r2SCAN run on hexagonal yttrium rhodium tin silicide Y₃Rh₉Sn₃Si₂ in P-62m, #189 finished: Bader volume averaged over Y sites = 14.0 Å^3, Bader volume averaged over Rh sites = 19.1 Å^3, Bader volume averaged over Sn sites = 17.2 Å^3, Bader volume averaged over Si sites = 11.0 Å^3
r2SCAN+rVV10 run on AcTl2O in P4/nmm finished: Bader volume averaged over Ac sites = 24.6 Å^3, Bader volume averaged over Tl sites = 32.1 Å^3, Bader volume averaged over O sites = 14.8 Å^3
r2SCAN+U run on rhombohedral magnesium manganese iridium oxide Mg₂MnIrO₆ in R3, #146 finished: Bader volume averaged over Mg sites = 4.6 Å^3, Bader volume averaged over Mn sites = 7.4 Å^3, Bader volume averaged over Ir sites = 11.7 Å^3, Bader volume averaged over O sites = 12.1 Å^3
r2SCAN run on triclinic lithium niobium oxide Li₈NbO₆ in P-1, #2 finished: Bader volume averaged over Li sites = 2.9 Å^3, Bader volume averaged over Nb sites = 10.5 Å^3, Bader volume averaged over O sites = 16.0 Å^3
r2SCAN run on tetragonal TiTa₅Mn₄ intermetallic in P4/mmm, #123 finished: Bader volume averaged over Ti sites = 11.3 Å^3, Bader volume averaged over Ta sites = 16.2 Å^3, Bader volume averaged over Mn sites = 13.9 Å^3
r2SCAN run on tetragonal hafnium iron arsenide HfFeAs in P4/nmm, #129 finished: Bader volume averaged over Hf sites = 14.8 Å^3, Bader volume averaged over Fe sites = 12.1 Å^3, Bader volume averaged over As sites = 20.2 Å^3
r2SCAN run on monoclinic PbSn(PO₄)₂ in P2₁/c, #14 finished: Bader volume averaged over Pb sites = 22.6 Å^3, Bader volume averaged over Sn sites = 9.5 Å^3, Bader volume averaged over P sites = 2.8 Å^3, Bader volume averaged over O sites = 15.0 Å^3
r2SCAN+U run on orthorhombic MnTi₂SbO₈ in Cmmm, #65 finished: Bader volume averaged over Mn sites = 7.6 Å^3, Bader volume averaged over Ti sites = 6.9 Å^3, Bader volume averaged over Sb sites = 8.9 Å^3, Bader volume averaged over O sites = 12.5 Å^3
r2SCAN run on monoclinic potassium iridium oxide K₂IrO₄ in C2/m, #12 finished: Bader volume averaged over K sites = 17.7 Å^3, Bader volume averaged over Ir sites = 11.4 Å^3, Bader volume averaged over O sites = 13.9 Å^3
r2SCAN+U run on triclinic Ca₂MnAl₂Si₄BO₁₆ in P-1, #2 finished: Bader volume averaged over Ca sites = 12.3 Å^3, Bader volume averaged over Mn sites = 10.7 Å^3, Bader volume averaged over Al sites = 3.2 Å^3, Bader volume averaged over Si sites = 2.8 Å^3, Bader volume averaged over B sites = 1.2 Å^3, Bader volume averaged over O sites = 14.5 Å^3
r2SCAN run on trigonal V₈Ga₄CN₃ in P-3m1, #164 finished: Bader volume averaged over V sites = 9.6 Å^3, Bader volume averaged over Ga sites = 17.5 Å^3, Bader volume averaged over C sites = 10.3 Å^3, Bader volume averaged over N sites = 9.7 Å^3
r2SCAN+rVV10 run on t-BaSnF₄ finished: Bader volume averaged over Ba sites = 22.8 Å^3, Bader volume averaged over Sn sites = 22.6 Å^3, Bader volume averaged over F sites = 13.8 Å^3
r2SCAN run on tetragonal iron gallium silicide Fe₅Ga₂Si in I4/mmm, #139 finished: Bader volume averaged over Fe sites = 11.4 Å^3, Bader volume averaged over Ga sites = 13.4 Å^3, Bader volume averaged over Si sites = 14.0 Å^3
r2SCAN run on orthorhombic yttrium ruthenium germanide Y₃RuGe₂ in Pnma, #62 finished: Bader volume averaged over Y sites = 17.2 Å^3, Bader volume averaged over Ru sites = 24.9 Å^3, Bader volume averaged over Ge sites = 30.8 Å^3
r2SCAN run on ScAgZn in P63/mmc finished: Bader volume averaged over Sc sites = 12.0 Å^3, Bader volume averaged over Ag sites = 24.0 Å^3, Bader volume averaged over Zn sites = 18.2 Å^3
r2SCAN run on hexagonal Nb₄GeB₂As in P-6m2, #187 finished: Bader volume averaged over Nb sites = 13.5 Å^3, Bader volume averaged over Ge sites = 20.2 Å^3, Bader volume averaged over B sites = 12.6 Å^3, Bader volume averaged over As sites = 19.9 Å^3
r2SCAN run on hexagonal magnesium cobalt ruthenium phosphide MgCo₃Ru₃P₄ in P-6m2, #187 finished: Bader volume averaged over Mg sites = 5.4 Å^3, Bader volume averaged over Co sites = 9.7 Å^3, Bader volume averaged over Ru sites = 15.9 Å^3, Bader volume averaged over P sites = 13.7 Å^3
r2SCAN+U run on monoclinic Ba₂Cu(PO₄)₂ in C2/m, #12 finished: Bader volume averaged over Ba sites = 24.7 Å^3, Bader volume averaged over Cu sites = 13.4 Å^3, Bader volume averaged over P sites = 2.8 Å^3, Bader volume averaged over O sites = 16.2 Å^3
r2SCAN run on cubic Ti₂VCo intermetallic in Fm-3m, #225 finished: Bader volume averaged over Ti sites = 11.2 Å^3, Bader volume averaged over V sites = 15.4 Å^3, Bader volume averaged over Co sites = 19.6 Å^3
r2SCAN run on hexagonal WCo₅ intermetallic in P-62m, #189 finished: Bader volume averaged over W sites = 13.8 Å^3, Bader volume averaged over Co sites = 10.8 Å^3
r2SCAN+rVV10 run on monoclinic C₁₁H₈HgI₃N₃O in C2/m, #12 finished: Bader volume averaged over Hg sites = 25.6 Å^3, Bader volume averaged over C sites = 9.7 Å^3, Bader volume averaged over O sites = 18.3 Å^3, Bader volume averaged over N sites = 14.1 Å^3, Bader volume averaged over H sites = 6.3 Å^3, Bader volume averaged over I sites = 47.5 Å^3
r2SCAN+U run on monoclinic Ni₁₃Al₄Sb₂Si₂O₂₈ in C2/m, #12 finished: Bader volume averaged over Ni sites = 9.6 Å^3, Bader volume averaged over Al sites = 3.4 Å^3, Bader volume averaged over Sb sites = 9.2 Å^3, Bader volume averaged over Si sites = 2.8 Å^3, Bader volume averaged over O sites = 12.6 Å^3
r2SCAN run on tetragonal Sc₂Ga₈Al intermetallic in P4/mmm, #123 finished: Bader volume averaged over Sc sites = 11.3 Å^3, Bader volume averaged over Ga sites = 19.9 Å^3, Bader volume averaged over Al sites = 11.2 Å^3
r2SCAN run on orthorhombic MgNi₆Zn₅ intermetallic in Immm, #71 finished: Bader volume averaged over Mg sites = 4.9 Å^3, Bader volume averaged over Ni sites = 13.1 Å^3, Bader volume averaged over Zn sites = 11.7 Å^3
r2SCAN run on orthorhombic Mg₂Pd₃Au₃ intermetallic in Pmmm, #47 finished: Bader volume averaged over Mg sites = 5.5 Å^3, Bader volume averaged over Pd sites = 18.4 Å^3, Bader volume averaged over Au sites = 20.8 Å^3
r2SCAN+rVV10 run on cubic SnTe finished: Bader volume averaged over Sn sites = 25.8 Å^3, Bader volume averaged over Te sites = 37.6 Å^3
r2SCAN run on orthorhombic Pd₅Pt₆Au intermetallic in Immm, #71 finished: Bader volume averaged over Pd sites = 13.9 Å^3, Bader volume averaged over Pt sites = 16.3 Å^3, Bader volume averaged over Au sites = 15.9 Å^3
r2SCAN run on tetragonal NiCu₆Au intermetallic in P4/mmm, #123 finished: Bader volume averaged over Ni sites = 11.6 Å^3, Bader volume averaged over Cu sites = 11.2 Å^3, Bader volume averaged over Au sites = 17.8 Å^3
r2SCAN run on orthorhombic LaRhPtAl₅ intermetallic in Imm2, #44 finished: Bader volume averaged over La sites = 22.8 Å^3, Bader volume averaged over Rh sites = 35.1 Å^3, Bader volume averaged over Pt sites = 37.0 Å^3, Bader volume averaged over Al sites = 10.6 Å^3
r2SCAN+U run on trigonal magnesium zinc manganese fluoride MgZnMnF₆ in P-31c, #163 finished: Bader volume averaged over Mg sites = 4.4 Å^3, Bader volume averaged over Zn sites = 8.5 Å^3, Bader volume averaged over Mn sites = 10.2 Å^3, Bader volume averaged over F sites = 13.7 Å^3
r2SCAN run on orthorhombic Pd₃Au₂Bi intermetallic in Cmmm, #65 finished: Bader volume averaged over Pd sites = 16.4 Å^3, Bader volume averaged over Au sites = 18.5 Å^3, Bader volume averaged over Bi sites = 18.9 Å^3
r2SCAN run on tetragonal BaCuAl₆ intermetallic in P4/mmm, #123 finished: Bader volume averaged over Ba sites = 25.7 Å^3, Bader volume averaged over Cu sites = 24.5 Å^3, Bader volume averaged over Al sites = 18.8 Å^3